Computed values

ordered Zn2Ge0.5Si0.5O4 (I-4), point defect V_Zn (q = 0), 28 atoms per supercell, pure elements as reference by vdW-DF2 (remark: doubtful: it includes the strain energy of another functional's geometry) -> formation enthalpy 6.44 eV
GaAl5As6 (Cm), point defect Ge_As (site 1 of 6), substituted fraction x = 1/18 by AM05 -> computed widest band gap in the vicinity of the Fermi level 1.119 eV, computed E_gap (HOMO-LUMO) 0.000 eV
MnAu2 (I4/mmm), (110) surface plane, 9.4 Å thick layer by GGA-PBEsol -> mean distance to the closest neighbouring atom 2.736 Å, slab thickness between the outermost nuclei 7.102 Å, closest atom–atom distance 2.730 Å
BeGeAs2 (R3m), point defect Si_Ge, substituted fraction x = 1/7 by GGA-PBE -> lattice parameter along the a axis 3.859 Å, cell length c 18.86 Å, average distance from the dopant site to its 4 nearest neighbors 2.406 Å, change in cell volume per atom -0.714 %